DFT results

Q: What does DD-PBE0 on HSE06 geometries give for a V_Zn center in zinc monoxide (charge +1, spin 3/2, about C3v symmetry, nucleus: Zn with 4 O at 1.94 to 2.01 Å, 2.01 Å from the atom with the most spin, mean of 3 alike)?
A: The ⁶⁷Zn quadrupolar coupling constant C_Q is 17.5 MHz and the net unpaired spin inside the atomic Voronoi polyhedron is 0.009 electrons.

Task: estimate the r²SCAN on HSE06 geometries result for a N_O center in indium gallium zinc oxide in P2/m, No. 10 (Ga and Zn ordered in rows, charge +1, spin 1, on the O site with 2 Ga and 2 Zn at a mean 1.99 Å, about Cs symmetry, nucleus: Zn with 3 O at 1.95 to 1.97 Å and 1 N at 2.04 Å, 2.04 Å from the atom with the most spin, mean of 2 alike) (remark: this charge is never the stable one).
Answer: ⁶⁷Zn quadrupolar coupling constant C_Q 19.9 MHz and net unpaired spin inside the atomic Voronoi polyhedron 0.059 electrons